{"formula": "Ti2Pd2Au", "sg": "Cmcm", "case": "(100) surface", "xc": "r²SCAN", "work function [eV]": 4.8}
{"formula": "Na2TeO4", "sg": "Pbcn", "xc": "r²SCAN", "density ρ [g/cm^3]": 4.34, "cohesive energy per atom [eV/atom]": 3.81, "lab value": "density = 4.28 g/cm³ (orthorhombic, measured density)"}